Relaxed structures from a DFT study of Hf on Si's site near the interface of orthorhombic Hf0.5Zr0.5O2(100) on amorphous SiO2

They can include metastable forms and reference structures, such as a clean host or a free molecule. Learned potentials proposed many of the starting structures, and made any amorphous part.

A periodic cell (Hf26O174Si36Zr25, charge +1, net moment 1 μB), relaxed in r2SCAN:
261
Lattice="11.3069 0 0 0.0483 11.343 0 0 0 25.8547" pbc="T T T"
O 2.758 5.925 0.029
O 8.495 5.888 0.027
O 11.142 10.188 0.041
O 0.316 6.802 0.117
O 9.59 7.971 0.093
O 6.698 1.066 0.165
O 4.546 7.823 0.181
O 9.263 1.895 0.324
O 7.057 8.764 0.305
O 2.408 10.776 0.273
O 4.815 4.182 0.444
Hf 0.985 4.96 0.915
Zr 2.37 1.847 0.958
Zr 9.02 4.121 1
Zr 4.529 5.958 1.225
Zr 11.276 8.53 1.223
Zr 6.817 10.714 1.286
Hf 10.434 0.583 1.432
Hf 5.84 2.805 1.362
Hf 3.603 9.548 1.382
Hf 8.13 7.402 1.452
O 1.922 8.421 1.736
O 8.77 10.712 1.714
O 4.208 1.575 1.792
O 10.858 3.694 1.838
O 6.449 6.247 1.87
O 7.632 3.328 2.447
O 1.974 3.428 2.432
O 0.914 1.078 2.461
O 5.33 10.132 2.5
O 3.165 5.607 2.61
O 8.789 5.629 2.616
O 9.861 7.928 2.592
O 6.469 1.044 2.74
O 4.149 7.952 2.741
O 11.017 10.222 2.683
O 0.625 6.203 2.819
O 7.454 8.688 3.009
O 2.995 10.733 3.023
O 9.758 1.602 3.104
O 5.251 3.963 3.059
Zr 0.226 2.859 3.626
Zr 2.388 7.332 3.627
Zr 4.643 0.582 3.696
Zr 6.978 5.115 3.68
Zr 9.25 9.703 3.74
Hf 7.934 1.831 4.031
Hf 3.393 4.093 4.006
Hf 10.251 6.319 4.023
Hf 5.646 8.602 4.045
Hf 1.207 10.91 4.008
O 1.221 8.806 4.447
O 3.446 2.004 4.451
O 10.309 4.258 4.5
O 5.799 6.546 4.505
O 8.057 11.114 4.523
O 0.473 1.3 5.038
O 7.271 3.574 5.079
O 2.73 5.83 5.089
O 9.542 8.108 5.075
O 5.031 10.367 5.071
O 1.649 3.571 5.229
O 8.45 5.841 5.234
O 6.135 1.319 5.313
O 3.922 8.096 5.302
O 10.709 10.396 5.267
O 4.644 4.263 5.717
O 0.186 6.539 5.672
O 6.94 8.833 5.713
O 2.446 11.091 5.709
O 9.142 2.028 5.757
Zr 2.288 1.822 6.306
Zr 9.084 4.1 6.319
Zr 4.553 6.357 6.315
Zr 0.06 8.642 6.283
Zr 6.837 10.92 6.32
Hf 10.344 0.651 6.63
Hf 8.108 7.436 6.62
Hf 3.633 9.701 6.641
Hf 5.831 2.909 6.681
Hf 1.341 5.147 6.66
O 6.413 6.239 7.116
O 1.908 8.57 7.115
O 4.125 1.743 7.18
O 10.935 3.992 7.157
O 8.669 10.84 7.168
O 0.812 1.141 7.599
O 9.891 7.962 7.644
O 7.611 3.45 7.732
O 3.119 5.671 7.691
O 5.402 10.245 7.687
O 11.023 10.232 7.825
O 1.978 3.408 7.94
O 8.766 5.707 7.856
O 4.261 7.998 7.882
O 6.523 1.177 7.965
O 0.734 6.283 8.328
O 7.51 8.565 8.341
O 9.756 1.769 8.418
O 5.219 3.97 8.419
O 3.054 10.838 8.377
Zr 6.932 5.24 8.939
Zr 2.494 7.448 8.897
Zr 9.207 9.752 8.904
Zr 4.747 0.656 8.985
Zr 0.168 2.907 8.971
Hf 1.206 10.85 9.147
Hf 10.203 6.441 9.198
Hf 5.692 8.723 9.313
Hf 7.925 1.951 9.364
Hf 3.407 4.056 9.371
O 1.198 8.79 9.635
O 5.685 6.628 9.686
O 10.296 4.377 9.819
O 3.525 1.989 9.988
O 8.271 11.296 9.96
O 0.631 1.238 10.105
O 9.606 8.178 10.242
O 2.718 5.848 10.265
O 5.134 10.481 10.283
O 7.293 3.723 10.421
O 8.406 6.002 10.419
O 10.707 10.407 10.36
O 3.889 8.224 10.547
O 6.18 1.474 10.625
O 1.604 3.567 10.646
O 7.026 8.974 10.946
O 4.658 4.322 11.047
O 11.319 6.573 11.016
O 9.163 2.228 11.143
O 2.248 10.852 11.12
Zr 2.188 1.559 11.532
Zr 9.032 4.307 11.516
Zr 4.451 6.428 11.467
Zr 0.154 8.696 11.452
Hf 10.007 0.436 11.673
Zr 6.752 10.982 11.696
Hf 1.233 5.298 11.874
Hf 8.249 7.591 11.86
Hf 5.896 3.065 12.121
O 6.388 6.421 12.157
O 1.852 8.247 12.279
Hf 3.376 9.539 12.313
O 10.875 4.023 12.502
O 0.288 1.502 12.583
O 8.484 11.125 12.596
O 3.014 5.822 12.856
O 9.917 8.212 12.888
O 11.012 10.358 12.936
O 3.492 0.983 12.97
O 8.777 5.837 13.017
O 6.096 1.288 13.143
O 5.199 10.395 13.103
O 7.44 3.841 13.224
O 4.617 7.785 13.184
O 1.886 3.279 13.315
Si 0.268 2.887 13.398
O 7.3 8.326 13.542
O 4.531 3.449 13.573
Si 6.108 7.283 13.578
Si 4.816 0.506 13.801
O 0.803 5.88 13.794
Si 10.38 9.311 14.018
Si 7.792 5.179 14.158
O 2.732 9.885 14.171
Si 2.284 6.14 14.349
Si 3.174 3.524 14.409
O 6.472 6.058 14.617
O 10.904 2.628 14.79
O 0.347 8.74 14.816
O 9.247 9.641 15.115
O 2.891 4.899 15.201
O 2.568 7.463 15.204
Si 1.914 8.951 15.19
O 4.799 0.652 15.424
O 2.94 2.361 15.503
O 8.649 4.962 15.5
O 0.354 0.24 15.896
Si 11.058 1.716 16.117
Si 4.179 1.828 16.39
O 9.54 7.343 16.367
O 9.549 1.541 16.645
O 5.197 3.102 16.553
Si 9.275 8.934 16.587
Si 9.442 5.76 16.682
O 1.835 9.576 16.703
O 10.86 5.013 16.898
O 0.648 2.612 17.109
Si 0.57 10.498 17.119
O 7.876 9.151 17.401
O 10.508 9.644 17.377
O 7.618 3.071 17.48
Si 6.128 3.562 17.8
O 3.724 1.406 17.893
Si 11.279 3.826 17.933
Si 8.864 2.191 17.951
O 6.18 5.156 18.133
O 8.739 5.578 18.113
O 0.758 0.049 18.456
O 9.982 3.138 18.672
O 8.316 0.965 18.826
O 1.079 4.388 18.937
Si 7.257 8.921 18.893
Si 7.424 5.808 18.99
O 5.59 2.759 19.098
O 5.671 9.156 19.153
O 7.414 7.377 19.304
Si 4.272 1.862 19.368
O 1.753 6.957 19.407
O 0.688 9.318 19.896
O 8.025 9.907 19.916
Si 1.333 5.517 20.038
Si 0.429 10.904 19.954
Si 8.609 0.033 20.098
O 3.3 9.018 20.137
O 4.692 0.553 20.19
Si 1.867 8.305 20.312
O 10.222 11.209 20.343
O 3.3 2.677 20.395
O 7.5 5.054 20.412
Si 4.854 8.914 20.54
O 2.552 5.071 21.003
O 0.025 5.71 20.976
O 1.24 0.325 21.072
O 5.063 4.42 21.215
O 5.144 7.507 21.314
O 8.001 0.813 21.352
Si 3.561 3.908 21.445
Si 6.586 4.641 21.673
O 5.268 9.983 21.693
Si 4.749 0.175 21.766
O 1.576 7.974 21.865
O 7.237 3.284 22.247
Si 7.261 1.69 22.449
O 3.347 0.289 22.52
Si 1.768 0.559 22.563
O 5.757 1.13 22.589
Hf 0.366 6.631 22.651
O 6.507 5.832 22.788
Si 5.406 7.022 22.837
O 3.441 3.576 23.04
O 1.433 2.047 23.129
O 4.028 6.517 23.542
O 1.579 5.446 23.614
O 1.17 10.862 23.648
O 10.025 6.725 23.689
O 8.107 1.45 23.814
O 5.951 8.229 23.797
Si 2.495 2.811 24.125
Si 2.643 6.421 24.354
O 1.78 7.869 24.355
O 3.299 1.727 25.011
Si 1.071 11.028 25.238
Si 7.894 1.918 25.312
Si 10.006 6.448 25.27
Si 5.669 8.729 25.29
O 1.79 3.514 25.496
O 10.562 4.821 25.569
O 7.37 3.41 25.672
O 5.129 10.201 25.732
O 0.558 1.154 25.788

A periodic cell (Hf26O174Si36Zr25, charge +3, net moment 1 μB), relaxed in r2SCAN:
261
Lattice="11.3069 0 0 0.0483 11.343 0 0 0 25.8547" pbc="T T T"
O 11.192 10.248 0.045
O 2.798 5.919 0.05
O 8.578 5.906 0.056
O 9.635 8.001 0.056
O 6.698 1.131 0.155
O 0.358 6.828 0.213
O 4.541 7.856 0.195
O 2.462 10.935 0.23
O 7.068 8.8 0.325
O 9.267 1.944 0.361
O 4.894 4.292 0.427
Zr 9.07 4.147 1.034
Zr 2.31 1.869 1.062
Hf 1.051 5.052 1.117
Zr 11.276 8.592 1.224
Hf 5.853 2.878 1.349
Zr 4.557 6.011 1.286
Zr 6.814 10.771 1.263
Hf 8.162 7.44 1.442
Hf 3.609 9.602 1.369
Hf 10.418 0.623 1.456
O 1.931 8.501 1.726
O 8.763 10.745 1.712
O 4.204 1.637 1.752
O 10.893 3.743 1.92
O 6.483 6.31 1.887
O 0.897 1.109 2.492
O 1.979 3.415 2.527
O 7.623 3.376 2.469
O 5.332 10.165 2.486
O 3.066 5.63 2.568
O 8.806 5.663 2.643
O 9.869 7.965 2.594
O 6.459 1.088 2.74
O 4.153 7.979 2.746
O 11.008 10.262 2.7
O 0.62 6.246 2.882
O 5.225 4.077 3.032
O 7.467 8.708 3.033
O 2.993 10.793 3.005
O 9.748 1.64 3.127
Zr 4.648 0.615 3.696
Zr 0.198 2.885 3.702
Zr 6.994 5.16 3.691
Zr 2.405 7.383 3.659
Zr 9.239 9.735 3.752
Hf 7.919 1.869 4.047
Hf 3.394 4.128 4.024
Hf 5.661 8.633 4.049
Hf 1.208 10.93 4.029
Hf 10.23 6.369 4.059
O 3.474 2.043 4.472
O 10.311 4.307 4.55
O 5.79 6.582 4.514
O 1.224 8.84 4.46
O 8.051 11.147 4.54
O 0.478 1.311 5.066
O 7.265 3.61 5.093
O 2.734 5.861 5.084
O 9.535 8.144 5.094
O 5.036 10.401 5.077
O 6.133 1.352 5.324
O 1.653 3.591 5.269
O 8.442 5.877 5.258
O 3.911 8.129 5.31
O 10.708 10.42 5.287
O 4.645 4.295 5.729
O 0.187 6.579 5.701
O 6.929 8.861 5.737
O 2.463 11.118 5.711
O 9.149 2.062 5.769
Zr 2.298 1.842 6.329
Zr 9.079 4.132 6.345
Zr 4.556 6.386 6.324
Zr 0.051 8.67 6.306
Zr 6.833 10.953 6.33
Hf 10.338 0.675 6.646
Hf 8.099 7.464 6.642
Hf 5.83 2.942 6.693
Hf 1.331 5.172 6.673
Hf 3.638 9.727 6.658
O 6.413 6.265 7.133
O 1.899 8.624 7.149
O 4.128 1.776 7.219
O 10.929 4.025 7.191
O 8.663 10.866 7.188
O 0.812 1.16 7.61
O 7.607 3.475 7.747
O 3.108 5.7 7.685
O 9.884 7.987 7.668
O 5.409 10.27 7.733
O 11.012 10.251 7.849
O 8.769 5.732 7.884
O 4.254 8.023 7.896
O 6.52 1.198 7.973
O 1.976 3.431 7.968
O 0.73 6.318 8.344
O 9.758 1.796 8.435
O 5.221 4.011 8.428
O 7.504 8.584 8.368
O 3.058 10.877 8.378
Zr 2.481 7.456 8.899
Zr 9.199 9.768 8.912
Zr 4.748 0.676 9.004
Zr 0.17 2.932 8.988
Zr 6.929 5.268 8.956
Hf 1.211 10.877 9.146
Hf 10.208 6.466 9.228
Hf 5.686 8.741 9.33
Hf 7.923 1.971 9.363
Hf 3.415 4.074 9.381
O 5.68 6.67 9.699
O 1.218 8.812 9.703
O 10.347 4.425 9.88
O 3.546 2.012 10.021
O 8.265 11.307 9.982
O 0.639 1.263 10.111
O 2.721 5.856 10.264
O 9.618 8.202 10.272
O 7.299 3.735 10.42
O 8.417 6.016 10.435
O 10.703 10.431 10.379
O 5.04 10.485 10.386
O 6.185 1.476 10.613
O 3.857 8.244 10.564
O 1.622 3.562 10.676
O 0.087 6.65 11.049
O 7.014 8.999 10.957
O 4.678 4.351 11.051
O 2.24 10.891 11.066
O 9.154 2.235 11.153
Zr 2.186 1.576 11.543
Zr 9.021 4.314 11.542
Zr 4.449 6.436 11.485
Zr 0.115 8.763 11.469
Hf 10.002 0.458 11.693
Zr 6.798 11 11.701
Hf 1.204 5.269 11.878
Hf 8.231 7.595 11.877
Hf 5.897 3.067 12.102
Hf 3.543 9.683 12.146
O 6.39 6.422 12.161
O 1.94 8.413 12.381
O 10.861 4 12.533
O 0.286 1.483 12.581
O 8.502 11.125 12.633
O 2.988 5.815 12.836
O 3.509 0.793 12.932
O 9.897 8.223 12.891
O 8.77 5.837 13.026
O 11.011 10.345 12.962
O 6.114 1.283 13.117
O 7.421 3.846 13.221
O 4.621 7.788 13.172
O 5.283 10.352 13.155
Si 0.234 2.85 13.429
O 1.861 3.21 13.361
O 4.473 3.342 13.519
Si 6.101 7.281 13.59
O 7.305 8.313 13.561
Si 4.869 0.481 13.799
O 0.802 5.843 13.804
Si 10.351 9.301 14.045
O 2.6 9.78 14.003
Si 7.777 5.179 14.167
Si 2.289 6.08 14.349
Si 3.163 3.452 14.429
O 6.447 6.045 14.619
O 10.809 2.53 14.779
O 0.31 8.655 14.806
Si 1.873 8.856 15.148
O 2.915 4.847 15.19
O 2.582 7.408 15.191
O 9.251 9.654 15.16
O 4.841 0.61 15.41
O 2.965 2.289 15.522
O 8.64 4.963 15.497
O 0.38 0.179 15.889
Si 11.033 1.631 16.113
Si 4.23 1.778 16.39
O 9.547 7.34 16.351
O 5.217 3.075 16.532
Si 9.293 8.924 16.63
O 1.889 9.544 16.621
O 9.562 1.39 16.706
Si 9.46 5.756 16.664
O 10.87 4.981 16.842
O 0.64 2.563 17.052
Si 0.627 10.448 17.116
O 7.668 3.042 17.385
O 10.574 9.588 17.397
O 7.903 9.149 17.457
Si 6.187 3.526 17.759
O 3.828 1.299 17.883
Si 11.28 3.785 17.871
Si 8.862 2.143 17.953
O 6.232 5.114 18.108
O 8.788 5.594 18.108
O 0.947 11.293 18.462
O 9.994 3.107 18.631
O 8.24 0.995 18.883
O 1.106 4.341 18.852
Si 7.459 5.79 18.97
Si 7.266 8.918 18.951
O 5.7 2.687 19.055
Si 4.355 1.836 19.334
O 7.366 7.354 19.297
O 5.692 9.214 19.279
O 1.539 6.947 19.368
Si 1.279 5.457 19.971
O 8.099 9.879 19.95
Si 0.486 10.955 19.981
Si 8.633 0.031 20.11
O 0.699 9.367 20.117
O 3.34 2.771 20.188
O 3.268 8.83 20.17
O 10.267 11.309 20.243
O 4.706 0.603 20.295
Si 1.794 8.224 20.346
O 7.597 5.014 20.376
Si 4.817 8.891 20.614
O 2.542 5.108 20.944
O 5.111 4.536 21.047
O 11.303 5.474 20.971
O 1.259 0.475 21.07
Si 3.632 3.956 21.266
O 8.056 0.736 21.422
O 5.212 7.502 21.366
Si 6.627 4.613 21.593
O 5.014 9.972 21.81
Si 4.697 0.214 21.867
O 1.48 7.678 21.852
O 7.155 3.206 22.158
Si 7.281 1.638 22.469
O 3.319 0.551 22.62
Si 1.729 0.776 22.572
O 5.822 1.001 22.709
Hf 0.455 6.228 22.693
O 3.558 3.484 22.814
O 6.608 5.771 22.75
Si 5.511 6.953 22.85
O 1.331 2.268 23.124
O 4.157 6.347 23.55
O 1.146 11.048 23.642
O 1.827 4.971 23.701
O 10.172 6.601 23.71
O 8.166 1.532 23.829
O 6.003 8.156 23.84
Si 2.373 3.238 23.947
O 1.75 7.477 24.09
Si 2.786 6.214 24.34
O 3.282 2.199 24.972
Si 1.074 11.139 25.235
Si 7.912 1.982 25.32
Si 10.1 6.448 25.317
Si 5.687 8.733 25.298
O 1.822 3.506 25.649
O 10.662 4.828 25.646
O 7.401 3.472 25.698
O 5.143 10.22 25.703
O 0.543 1.238 25.826

A periodic cell (Hf26O174Si36Zr25, charge +4), relaxed in r2SCAN:
261
Lattice="11.3069 0 0 0.0483 11.343 0 0 0 25.8547" pbc="T T T"
O 2.712 5.956 0.041
O 11.006 10.315 0.03
O 10.867 5.459 0.072
O 9.76 7.86 0.057
O 6.709 1.091 0.176
O 4.629 7.777 0.205
O 9.279 1.962 0.333
O 7.141 8.778 0.283
O 2.315 10.717 0.284
O 4.824 4.211 0.413
Zr 2.377 1.782 0.96
Zr 9.061 4.124 1.081
Hf 1.248 4.902 1.21
Zr 11.319 8.665 1.184
Hf 5.849 2.829 1.346
Zr 4.563 5.948 1.256
Zr 6.823 10.735 1.282
Hf 10.432 0.632 1.421
Hf 3.605 9.515 1.352
Hf 8.149 7.407 1.469
O 1.905 8.347 1.704
O 8.766 10.741 1.737
O 4.223 1.595 1.797
O 10.914 3.631 1.784
O 6.477 6.283 1.893
O 7.656 3.363 2.443
O 0.899 1.063 2.469
O 1.978 3.356 2.489
O 3.028 5.549 2.509
O 9.892 7.957 2.544
O 5.339 10.108 2.49
O 8.812 5.649 2.601
O 11.046 10.213 2.636
O 6.465 1.064 2.743
O 4.129 7.914 2.737
O 0.602 6.213 2.788
O 5.237 4.058 3.005
O 7.474 8.657 3.01
O 2.998 10.719 2.979
O 9.746 1.611 3.123
Zr 4.647 0.568 3.695
Zr 0.186 2.825 3.67
Zr 6.991 5.134 3.701
Zr 2.381 7.335 3.659
Zr 9.261 9.712 3.726
Hf 3.412 4.069 4.024
Hf 10.248 6.347 4.024
Hf 5.645 8.595 4.047
Hf 1.223 10.909 4.007
Hf 7.925 1.82 4.053
O 1.228 8.811 4.426
O 3.48 2.006 4.464
O 10.309 4.276 4.478
O 5.789 6.543 4.503
O 8.054 11.103 4.526
O 0.479 1.288 5.048
O 2.753 5.81 5.046
O 7.263 3.572 5.07
O 9.543 8.111 5.059
O 5.033 10.357 5.072
O 1.655 3.557 5.236
O 8.454 5.847 5.225
O 10.716 10.396 5.244
O 6.139 1.306 5.323
O 3.911 8.09 5.298
O 0.221 6.55 5.635
O 4.653 4.253 5.708
O 6.929 8.821 5.711
O 2.467 11.091 5.686
O 9.153 2.033 5.754
Zr 2.296 1.815 6.324
Zr 9.077 4.1 6.327
Zr 4.557 6.352 6.322
Zr 0.052 8.645 6.285
Zr 6.833 10.908 6.331
Hf 10.341 0.645 6.639
Hf 8.102 7.434 6.627
Hf 5.829 2.897 6.695
Hf 1.334 5.135 6.653
Hf 3.634 9.697 6.651
O 10.928 3.996 7.15
O 6.415 6.236 7.112
O 1.899 8.581 7.114
O 4.124 1.744 7.206
O 8.669 10.836 7.166
O 0.814 1.132 7.6
O 9.888 7.957 7.635
O 7.609 3.443 7.727
O 3.105 5.67 7.662
O 5.404 10.238 7.717
O 11.019 10.225 7.821
O 1.97 3.405 7.946
O 8.764 5.702 7.855
O 4.254 7.991 7.883
O 6.515 1.168 7.976
O 0.725 6.285 8.308
O 7.504 8.564 8.347
O 9.754 1.764 8.415
O 5.217 3.981 8.412
O 3.053 10.841 8.366
Zr 6.927 5.232 8.944
Zr 2.481 7.428 8.886
Zr 9.202 9.749 8.904
Zr 4.745 0.642 9.009
Zr 0.163 2.904 8.977
Hf 1.206 10.856 9.144
Hf 10.205 6.431 9.2
Hf 5.685 8.716 9.322
Hf 7.922 1.939 9.368
Hf 3.411 4.037 9.377
O 5.684 6.637 9.683
O 1.207 8.787 9.654
O 10.315 4.384 9.834
O 3.534 1.983 10.004
O 8.267 11.281 9.967
O 0.622 1.239 10.108
O 2.718 5.831 10.248
O 9.608 8.17 10.24
O 7.291 3.709 10.413
O 8.41 5.988 10.416
O 10.706 10.402 10.357
O 5.066 10.459 10.36
O 3.865 8.215 10.545
O 6.184 1.45 10.633
O 1.614 3.547 10.656
O 4.667 4.322 11.044
O 0.051 6.594 11.012
O 7.019 8.972 10.95
O 9.161 2.218 11.14
O 2.244 10.867 11.076
Zr 0.125 8.713 11.449
Zr 2.18 1.557 11.545
Zr 9.018 4.294 11.528
Zr 4.447 6.411 11.468
Hf 10.011 0.439 11.672
Zr 6.764 10.979 11.726
Hf 8.242 7.567 11.846
Hf 1.219 5.266 11.865
Hf 5.888 3.05 12.129
O 6.385 6.415 12.153
Hf 3.473 9.61 12.204
O 1.905 8.317 12.272
O 10.869 4.01 12.5
O 0.284 1.481 12.583
O 8.496 11.124 12.612
O 2.992 5.821 12.841
O 9.895 8.199 12.875
O 10.999 10.325 12.931
O 3.485 0.874 12.964
O 8.769 5.827 13.015
O 6.088 1.273 13.152
O 7.423 3.839 13.221
O 4.614 7.784 13.162
O 5.229 10.366 13.159
O 1.857 3.246 13.345
Si 0.235 2.862 13.409
O 4.482 3.391 13.545
O 7.287 8.335 13.524
Si 6.097 7.278 13.573
Si 4.824 0.487 13.834
O 0.796 5.889 13.783
Si 10.342 9.289 14.02
O 2.64 9.823 14.061
Si 7.788 5.171 14.167
Si 2.281 6.12 14.349
Si 3.153 3.485 14.43
O 6.473 6.067 14.616
O 10.796 2.591 14.759
O 0.313 8.692 14.795
O 9.214 9.629 15.112
O 2.89 4.88 15.191
O 2.562 7.447 15.196
Si 1.874 8.913 15.166
O 4.782 0.627 15.449
O 2.936 2.332 15.527
O 8.642 4.951 15.503
O 0.297 0.226 15.859
Si 10.991 1.697 16.099
Si 4.174 1.808 16.428
O 9.509 7.34 16.36
O 5.197 3.077 16.567
Si 9.244 8.929 16.595
O 1.827 9.603 16.642
O 9.508 1.513 16.682
Si 9.431 5.757 16.687
O 10.858 5.028 16.895
O 0.622 2.607 17.037
Si 0.544 10.505 17.094
O 7.844 9.15 17.402
O 10.501 9.626 17.36
O 7.617 3.093 17.517
Si 6.115 3.56 17.819
O 3.719 1.393 17.931
Si 11.296 3.818 17.897
Si 8.858 2.204 17.988
O 6.156 5.159 18.132
O 8.726 5.585 18.117
O 0.746 0.058 18.425
O 10.01 3.147 18.666
O 8.294 1.009 18.892
O 1.156 4.36 18.854
Si 7.218 8.921 18.896
Si 7.399 5.805 18.986
O 5.571 2.773 19.124
O 5.63 9.139 19.188
O 7.397 7.376 19.296
Si 4.275 1.849 19.407
O 1.726 6.941 19.456
O 0.711 9.334 19.859
O 8.003 9.904 19.906
Si 0.429 10.918 19.931
Si 1.356 5.455 19.996
Si 8.601 0.019 20.115
O 4.713 0.539 20.221
O 3.273 8.947 20.3
O 10.219 11.185 20.324
O 7.484 5.051 20.408
Si 1.812 8.285 20.368
O 3.306 2.646 20.459
Si 4.854 8.886 20.596
O 11.301 5.554 20.892
O 2.538 5.049 21.02
O 1.236 0.342 21.056
O 5.056 4.41 21.275
O 5.205 7.474 21.338
O 8.013 0.736 21.415
Si 3.555 3.896 21.482
Si 6.598 4.609 21.677
O 5.267 9.963 21.742
Si 4.753 0.159 21.796
O 1.346 7.976 21.901
O 7.257 3.247 22.221
O 3.338 0.281 22.534
Si 1.761 0.559 22.549
Si 7.267 1.659 22.462
Hf 0.179 6.545 22.518
O 5.758 1.113 22.632
O 6.556 5.785 22.817
Si 5.47 6.982 22.849
O 3.389 3.633 23.097
O 1.435 2.037 23.159
O 1.504 5.665 23.625
O 4.073 6.497 23.56
O 9.824 6.513 23.587
O 1.136 10.86 23.631
O 8.124 1.468 23.835
O 6.014 8.186 23.814
Si 2.497 2.789 24.159
Si 2.695 6.432 24.349
O 2.2 8.076 24.665
O 0.865 8.037 24.949
O 3.302 1.685 25.026
Si 9.777 6.413 25.161
Si 1.008 11.055 25.208
Si 7.902 1.952 25.318
Si 5.729 8.702 25.294
O 1.831 3.514 25.548
O 7.386 3.437 25.709
O 5.139 10.159 25.74
O 0.564 1.192 25.776
O 8.405 5.817 25.836
